| crystal | symmetry | system | functional | E_strain [meV/atom] | axial stress under uniaxial loading (tensile positive) [GPa] |
|---|---|---|---|---|---|
| rock-salt ZrC | Fm-3m | +1% uniaxial strain along [111] | CHGNet 0.3.0 (machine-learned potential) | 0.989 | 2.440 |